First-principles data

Q: What does r²SCAN+D3(BJ) give for AgBiBr₆Cs₂ double perovskite (under 3 GPa pressure)?
A: The conduction-band effective mass is 0.29 m_e.

Task: estimate the HLE16 result for PtS₈SnTi₂ (P3m1, No. 156).
Answer: calculated smallest direct gap 0.401 eV

Task: estimate the DD-RSH-CAM result for 2H-CuO₂Y (biaxial ε_∥ = +1.2%, (101̄0) plane).
Answer: calculated smallest direct gap 5.081 eV

Task: estimate the r²SCAN result for CaHgKSb (P4̄3m, No. 215).
Answer: theoretical density 5.308 g/cc, average nearest-neighbor distance 3.315 Å, lattice constant a 7.950 Å and ⟨d_NN⟩ (Ca site, 8-fold coordination) 3.331 Å